Calculated properties

Within r2SCAN+rVV10, tricarbonyl(cycloheptatriene)molybdenum adsorbed on a full inhibitor layer of acetic acid (bound by AcOH + OH* → C2H3O2* + H2O; 3.4 per nm²) on a-SiO2 with an OH site density of 4.1 sites/nm² (supercell area of 1.45 nm²) (remark: not checked against measurements; one patch of a glass that a learned potential made; the slab has a lower form) is found to have a non-dissociative adsorption energy (negative if bound) of -0.75 eV.